Simulation summary

| crystal | symmetry | system | functional | result | experimental value |
|---|---|---|---|---|---|
| Ag2CaGeCl6 | No. 146 | - | DFT (PBEsol) | lowest Γ-point phonon frequency excluding acoustic modes (imaginary reported as negative) 38.54 cm⁻¹; average high-frequency dielectric constant 4.287; mean long-wavelength refractive index 2.071; birefringence n∥ − n⊥ relative to the optic axis -0.025 | - |
| Ag2SnSe3 | No. 44 | - | MACE-MPA-0 (machine-learned potential) | lowest Γ-point phonon frequency excluding acoustic modes (imaginary reported as negative) 28.35 cm⁻¹ | - |
| MgCuZn2Se4 | I-42m | on the lattice of MgAgZn2Se4 | DFT (PBEsol) | lowest Γ-point phonon frequency excluding acoustic modes (imaginary reported as negative) 74.28 cm⁻¹ | - |
| LiAgAl2Se4 | No. 82 | - | HSEsol | lowest Γ-point phonon frequency excluding acoustic modes (imaginary reported as negative) 49.83 cm⁻¹ | - |
| NbNi4Ga | No. 12 | ε_biax = +2% in the (010) plane | DFT (PBEsol) | lowest Γ-point phonon frequency excluding acoustic modes (imaginary reported as negative) 105.9 cm⁻¹ | - |
| CaPtN | P42/mmc | +4.5% biaxial strain in the (110) plane | r2SCAN meta-GGA | lowest Γ-point phonon frequency excluding acoustic modes (imaginary reported as negative) 47.65 cm⁻¹ | - |
| zinc metaborate (ZnB2O4) | No. 15 | - | HISS | lowest Γ-point phonon frequency excluding acoustic modes (imaginary reported as negative) 132.6 cm⁻¹ | - |
| Hg3Ga3S3Te2Se | No. 157 | - | DFT-LDA | lowest Γ-point phonon frequency excluding acoustic modes (imaginary reported as negative) -48.58 cm⁻¹ | - |
| Pd4Ga | No. 65 | - | r2SCAN meta-GGA | lowest Γ-point phonon frequency excluding acoustic modes (imaginary reported as negative) 104.5 cm⁻¹ | - |
| PbTiF6 | No. 225 | in the CaTiF6 lattice | DFT (PBEsol) | lowest Γ-point phonon frequency excluding acoustic modes (imaginary reported as negative) -129.8 cm⁻¹ | - |
| InAl3N3As | No. 6 | pressure: 16 GPa | PET-OMAD-S (machine-learned potential) | lowest Γ-point phonon frequency excluding acoustic modes (imaginary reported as negative) 69.94 cm⁻¹ | - |
| quartz-type germanium dioxide | - | ε_biax = -1.5% in the (0001) plane | HSE06 hybrid DFT | lowest Γ-point phonon frequency excluding acoustic modes (imaginary reported as negative) 122.8 cm⁻¹ | - |
| ScAlIn | No. 216 | - | HSE06 hybrid DFT | lowest Γ-point phonon frequency excluding acoustic modes (imaginary reported as negative) 168.1 cm⁻¹ | - |
| Rh3PtGa2 | No. 10 | ε_biax = +3% in the (001) plane | DFT (PBEsol) | lowest Γ-point phonon frequency excluding acoustic modes (imaginary reported as negative) 66.07 cm⁻¹ | - |
| MgPtZn | No. 6 | - | PET-MAD-S 1.6 (machine-learned potential) | lowest Γ-point phonon frequency excluding acoustic modes (imaginary reported as negative) 70.26 cm⁻¹ | - |
| rutile vanadium dioxide | - | ε_biax = +0.75% in the (110) plane | SevenNet-0 (machine-learned potential) | lowest Γ-point phonon frequency excluding acoustic modes (imaginary reported as negative) -88.20 cm⁻¹ | - |
| ordered Ru2CS0.5Se0.5 | No. 187 | - | MACE-MPA-0 (machine-learned potential) | lowest Γ-point phonon frequency excluding acoustic modes (imaginary reported as negative) -35.38 cm⁻¹ | - |
| TaVN2 | No. 31 | - | PET-MAD-S 1.6 (machine-learned potential) | lowest Γ-point phonon frequency excluding acoustic modes (imaginary reported as negative) 114.5 cm⁻¹ | - |
| Nb4Ru3Mo2 | P-3m1 | - | DFT (PBEsol) | lowest Γ-point phonon frequency excluding acoustic modes (imaginary reported as negative) 86.77 cm⁻¹; phonon contribution to the basal-plane electrical resistivity at 300 K 74.46 μΩ cm; c-axis resistivity due to electron-phonon scattering at 300 K 44.99 μΩ cm; electron-phonon interaction constant lambda 1.262; electron mean free path (EMFP) at 300 K 1.883 nm | - |
| Ti2Ni3 | No. 12 | - | SevenNet-l3i5 (machine-learned potential) | lowest Γ-point phonon frequency excluding acoustic modes (imaginary reported as negative) 134.0 cm⁻¹ | - |
| InAl4P5 | R3m | at 3 GPa | DFT (PBEsol) | lowest Γ-point phonon frequency excluding acoustic modes (imaginary reported as negative) 48.38 cm⁻¹ | - |
| Na2AcYS4 | P2/m | at 4.5 GPa | PET-MAD-S 1.6 (machine-learned potential) | lowest Γ-point phonon frequency excluding acoustic modes (imaginary reported as negative) 59.87 cm⁻¹ | - |
| lutetium (Lu) | No. 194 | +3% (11-20) biaxial strain, out-of-plane dimension fixed | PET-OMat-S (machine-learned potential) | lowest Γ-point phonon frequency excluding acoustic modes (imaginary reported as negative) 65.20 cm⁻¹ | - |
| ferroelectric lithium tantalate | No. 161 | ε_biax = +1.6% in the (10-10) plane | DFT (PBEsol) | lowest Γ-point phonon frequency excluding acoustic modes (imaginary reported as negative) 135.5 cm⁻¹; average high-frequency dielectric constant 5.053; mean long-wavelength refractive index 2.248 | unstrained LiTaO3 (R3c): electronic permittivity = 4.527 (single crystal, along c, 300 K, polarized infrared reflectivity); unstrained LiTaO3 (trigonal, R3c): refractive index = 2.176 (at 633 nm) |